First-principles data

PrCo₆Cu₃In₂ (No. 194) | DFT-PBE (remark: 4f levels left out) | calculated lowest unoccupied minus highest occupied band energy on the Brillouin-zone sampling grid (can exceed the band gap, 0 if smaller than 0.1 eV) 0.00 eV